Computed values

Within DD-PBE0, HgAlTlSnBr4 (space group Cm) is found to have a computed band gap of 0.94 eV.
Within optB88-vdW, Ag2SnS2Te (space group Cmc21) (remark: doubtful: the gap is so narrow that the bands may be crossed or inverted) is found to have a computed band gap of 0.13 eV.
indium vanadate (space group F-43m) was studied in hybrid DFT (HSE06), where its computed band gap equals 5.48 eV.
wurtzite zinc selenide (+2% biaxial (11-20) strain at constant perpendicular cell length) was studied in DFT (LDA), where its computed band gap equals 1.14 eV. Experiment gives unstrained ZnSe (wurtzite, P63mc) a band gap of 2.8 eV.
Within HLE16, Ge2O3 (space group R-3) is found to have a computed band gap of 3.83 eV.
L12 TiRh3 (ε_[111] = -1.5%, uniaxial) was studied in DFT-PBEsol, where its computed band gap equals 0.00 eV. As measured, unstrained TiRh3 (Pm-3m) has a band gap of 0 eV (a metal, no gap).
SrBrCl (space group P4/mmm) (2:2 superlattice) was studied in hybrid DFT (HSE06), where its computed band gap equals 5.29 eV.
MoSi2 (space group P4/mmm) (on the lattice of MoAl2) was studied in rev-vdW-DF2, where its computed band gap equals 0.00 eV.
CSi7 (space group Pmm2) was studied in MS2, where its computed band gap equals 0.00 eV.
ZrVB4 (space group Immm) (fixed TaVB4 cell) was studied in optB88-vdW, where its computed band gap equals 0.00 eV.
Fr2Na3I3Cl2 (space group Cm) was studied in DFT-PBEsol, where its computed band gap equals 3.38 eV.
Ca2AsPS6 (space group R3) was studied in HSE12, where its computed band gap equals 3.78 eV.
Zn6S3Se2Te (space group P3m1) was studied in DFT (LDA) (remark: doubtful: the gap is so narrow that the bands may be crossed or inverted), where its computed band gap equals 0.12 eV.
Within GW (G₀W₀@r2SCAN), rocksaline MgMoN2 is found to have a computed band gap of 1.29 eV.
Mg3CdPt4In4 (space group P-43m) was studied in HISS, where its computed band gap equals 0.00 eV.
Within DFT (r2SCAN), Ga2Al3As3Sb2 (space group Imm2) (+3% biaxial strain in the (001) plane) is found to have a computed band gap of 0.89 eV.
BSH (space group P21/m) (on the lattice of BSF) was studied in DD-PBE0, where its computed band gap equals 5.85 eV.
AlBN2 (space group R3m) (1.5 GPa) was studied in M06-SX, where its computed band gap equals 4.47 eV.
SrNiRuGe2 (space group I-4m2) was studied in LDA (VWN), where its computed band gap equals 0.00 eV.
Within r2SCAN+rVV10, Ag2ZnSnTe4 (space group I-42m) is found to have a computed band gap of 0.00 eV.
CrAlH6 (space group R-3) was studied in DFT (r2SCAN), where its computed band gap equals 2.07 eV.
Zr3Ga (space group Pm-3m) (fixed Zr3Sn cell) was studied in hybrid DFT (HSE06), where its computed band gap equals 0.00 eV.
Within WC, Ca4Cu (space group Pm-3m) is found to have a computed band gap of 0.00 eV.
Within DFT-PBEsol, HfRuRhGa (space group F-43m) (+3% biaxial strain in the (001) plane) is found to have a computed band gap of 0.00 eV.